Computed values

Crystal & Space group & Case & Functional & Remark & Result \\
\hline
HgIn₂PbI₂Cl₂ & Cm & - & LDA & doubtful: it includes the strain energy of another functional's geometry & mixing energy relative to HgIn₂PbCl₄ and HgIn₂PbI₄ in the C2/m structure 19.47 meV atom⁻¹ \\
Y₅Ru₄Ga & P4/mmm & neutral missing Y atom (13-fold site), periodic cell with 40 atoms & mTASK & - & electronic DOS in a window of about ±0.4 eV centered on the Fermi energy 0.583 states/eV per atom \\
Ca₂RuRh₃Si₄ & P-4m2 & - & r²SCAN & - & lattice parameter a 4.103 angstrom; length of lattice vector c 9.921 angstrom \\
ZrSn₂O₆ & P-31m & neutral missing Sn atom, supercell size: 27 atoms, reference: pure elements & LDA & doubtful: it includes the strain energy of another functional's geometry & defect formation energy 11.12 eV \\
SnGeTe4 & I-4 & - & LDA & - & formation energy per atom 0.01 eV atom⁻¹ \\
Er3GaO & Pm-3m & - & r²SCAN & doubtful: the average over energy may be far from the value at the Fermi level itself, and can even change the other way & electronic DOS in a window of about ±0.4 eV centered on the Fermi energy 1.149 states/eV per atom \\
Hg₂InSe & C2/m & - & GGA-PBEsol & - & lattice parameter a 16.09 angstrom; b-axis lattice constant 4.052 angstrom; length of lattice vector c 6.933 angstrom; D_calc 9.030 g/cc; mean nearest-neighbor separation 2.837 angstrom; β (conventional cell) 104.4 deg \\
Np₄AsP₃ & Im-3m & - & LDA (VWN) & doubtful: it includes the strain energy of another functional's geometry & mixing energy relative to NpAs and NpP in the Pm-3m structure 12.74 meV atom⁻¹ \\